Simulation summary

| Formula | Case | Functional | Remark | Result |
|---|---|---|---|---|
| Y single atom on defective free-standing 1H-MoSe₂ monolayer with a four-atom vacancy (1 Mo + 3 neighbouring Se) cut from the upper side | most stable binding configuration | r2SCAN+rVV10 | - | z − z_mid, with z_mid the mid-plane of the sheet 0.47 Å; Q_B(Y) 1.66 e; Hirshfeld spin population of Y, N↑ − N↓ 0.08 μ_B; total magnetisation 1 μ_B; shortest Y-Se distance 2.84 Å; shortest Y-Mo distance 3.31 Å |
| one Re atom on a substrate-free GaS single layer with an isolated S vacancy in the uppermost S plane | adsorption site on approach from below | r2SCAN+rVV10 | this method missed its lab check | z − z_mid, with z_mid the mid-plane of the sheet -4.08 Å |